| Crystal | Symmetry | Method | Remark | Result |
|---|---|---|---|---|
| (100)-oriented cubic Ba2LaPaO6 surface | Fm-3m, No. 225 | r2SCAN | perhaps lowered by a distortion | surface energy 0.8 J m⁻² |
| HgZnF4 | P2/c | derived from G0W0 from HSE06 | - | G0W0 correction to the HSE06 band gap 1.75 eV |